Simulation summary

Co₂TlSe₂ (I4/mmm, No. 139), (101) slab, 3.6 Å thick / PBEsol+SOC (remark: doubtful) / magnetic moment per atom: 0.23 μB per atom